r2SCAN+rVV10//rev-vdW-DF2 run on Si2H6 adsorbed on Ru/Si-terminated CsCl-type RuSi(110) (remark: the same calculation in rev-vdW-DF2 missed its lab check; an adsorbate has partly split) finished: chemisorption or physisorption energy (negative if bound) = -3.14 eV, formation energy with SiH₄(g) and H₂(g) as reference states = -3.02 eV
rev-vdW-DF2 run on Cl2 adsorbed on Ru(0001), with a full layer of H in fcc hollows, coverage 0.99 per nm², intact (remark: not checked against measurements; at best metastable, as a reacted form is lower in r2SCAN+rVV10) finished: E_slab+ads − E_slab − E_ads,free = -0.28 eV
RPBE-D3//r2SCAN+rVV10 run on H2S adsorbed on Si(100)-(2×1), with one OH and one H on each dimer, and every OH on the same side of the row, coverage 0.85 per nm², intact (remark: not checked against measurements) finished: E_slab+ads − E_slab − E_ads,free = -0.39 eV
RPBE//rev-vdW-DF2 run on WOF adsorbate on the silicon-terminated (112) face of tetragonal-phase WSi₂ (remark: the same calculation in rev-vdW-DF2 missed its lab check) finished: chemisorption or physisorption energy (negative if bound) = -4.93 eV, reaction energy to form it from solid tungsten and gaseous HF, H₂O and H₂ = -1.48 eV
RPBE//rev-vdW-DF2 run on AlCpCl2 adsorbed on Al/Rh-terminated RhAl(110) (remark: the same calculation in rev-vdW-DF2 missed its lab check) finished: chemisorption or physisorption energy (negative if bound) = -0.88 eV, reaction energy to form it from solid aluminum and gaseous CH₄, HCl and H₂ = 3.55 eV
ωB97M-V//r2SCAN+rVV10 run on H₂S on an a-SiO₂ surface with an OH density of 4.1 nm⁻², associative (non-dissociative) adsorption at 0.69 nm⁻² (remark: the same calculation in r2SCAN+rVV10 missed its lab check; one small patch, and a learned potential made the glass; the surface is metastable, as it has a lower form) finished: E_slab+ads − E_slab − E_ads,free = -0.46 eV
rev-vdW-DF2 run on MoO₂Br₂ adsorbate on the silicon-terminated (112) face of tetragonal-phase MoSi₂ (remark: this method missed its lab check; some starts fell apart, so it may be short-lived) finished: chemisorption or physisorption energy (negative if bound) = -3.04 eV, reaction energy to form it from solid molybdenum and gaseous HBr, H₂O and H₂ = -3.67 eV
rev-vdW-DF2 run on C₂H₆ adsorbed on the Al-terminated (110) surface of γ-TiAl (remark: this method missed its lab check) finished: chemisorption or physisorption energy (negative if bound) = -0.19 eV, formation energy with CH₄(g) and H₂(g) as reference states = 0.52 eV
vdW-DF2 run on atomic N adsorbed on θ-TaN(0001), with a full layer of NH in the places of the next N, surface coverage 1.12 /nm² (remark: not checked against measurements; an idealized termination; a bond of the surface opens) finished: E_slab+ads − E_slab − E_ads,free = -3.43 eV, energy of adsorption from half an isolated N₂ molecule = 1.69 eV
RPBE-D3//r2SCAN+rVV10 run on AlMe2Cl adsorbed on hydroxylated bixbyite Y2O3(111), with 3.1 bridging OH per nm², associative (non-dissociative) adsorption at 0.52 nm⁻² (remark: not checked against measurements; counts from the monomer, though the vapour can be largely dimers) finished: E_slab+ads − E_slab − E_ads,free = -2.89 eV
RPBE-D3//r2SCAN+rVV10 run on Ru(EtCp)2 adsorbed on a free monolayer of MoS2, associative (non-dissociative) adsorption at 0.72 nm⁻² (remark: not checked against measurements) finished: E_slab+ads − E_slab − E_ads,free = -0.80 eV
r2SCAN+rVV10 run on SiH₂ adsorbed on clean Ge(100)-(2×2), primitive cell, buckled dimers, associative (non-dissociative) adsorption at 0.78 nm⁻² (remark: this method missed its lab check) finished: E_slab+ads − E_slab − E_ads,free = -3.21 eV